First-principles data

DFT-r2SCAN gives Ni substituting for Rh in RhAuSn2 in P-3m1, no. 164 (1 in every 9 substituted) a DOS near E_F (about ±0.4 eV) of 0.438 states/eV per atom.
rVV10 predicts that a sheet of Sn2ZrF8 in C2/m (1 layer) has a formation energy from the elements of -3.00 eV/atom.
DFT-PBEsol predicts that the (100) facet of Au4In in I4/m, no. 87 (d_slab = 9.9 Å) has a vacuum work function of 4.79 eV.
DFT-r2SCAN gives Ni a total magnetic moment per atom of 0.76 μB per atom. In experiments on it, the saturation moment per atom is 0.62 μB (ground state).
rev-vdW-DF2 predicts that a two-dimensional crystal of TaSe2 in Cmce, no. 64 (3-layer slab) has a theoretical VBM–CBM gap of 0.00 eV. In experiments on bulk TaSe2 (phase not stated), the band gap is 0 eV (a metal, no gap).
DFT-r2SCAN predicts that La substituting for Sr in BaSrMnO4 in I4mm, no. 107 (1 in every 4 substituted) (remark: doubtful) has a substitution energy E_sub of -2.09 eV.
DFT-r2SCAN predicts that the (11-20) facet of MgCd2ZnSe4 in P3m1, no. 156 (d_slab = 4.2 Å) has an electron affinity of 3.44 eV.
DFT-PBEsol predicts that LaYCu2Si2 in P-3m1, no. 164 (remark: without LO-TO splitting) has an ω_max(Γ) of 319 cm⁻¹.
DFT-HSE06 predicts that the (001) facet of Cu4MnTe4 in I-42m, no. 121 (d_slab = 17.7 Å) has a theoretical VBM–CBM gap of 0.00 eV.
optB88-vdW predicts that Sn3Si5C6Ge2 in R3m (remark: doubtful: it includes the strain energy of another functional's geometry) has a formation energy from the elements of 0.38 eV/atom.
DFT-PBEsol predicts that the (11-20) facet of HCoOCl in P63mc, no. 186 (d_slab = 8.2 Å) has a surface energy γ of 0.20 J/m².
BLYP predicts that the (100) facet of CaZnAl in Imm2, no. 44 (d_slab = 4.5 Å) has a vacuum work function of 2.27 eV.
optPBE-vdW gives ZrNb2WN4 in P3m1 a DOS near E_F (about ±0.2 eV) of 0.410 states/eV per atom.
HISS predicts that the (100) surface of Zr2TiSi2 in P4/mbm (10.2 Å film) has a vacuum work function of 3.39 eV.
DFT (LDA) predicts that the (11-20) facet of Cd2ZnS2Te in P3m1, no. 156 (d_slab = 10.4 Å) has an ionisation energy of 5.30 eV.
DFT-PBEsol predicts that the (110) facet of Y2CuGa in Fm-3m, no. 225 (d_slab = 9.9 Å) (remark: doubtful) has a DOS near E_F (about ±0.2 eV) of 0.854 states/eV per atom.